First-principles data

akimotoite (MgSiO3) (R-3), Cu substituting for Si, 1 in 8 by optB88-vdW => total magnetization of the cell 1 μ_B, max. atomic spin moment ms 0.403 μ_B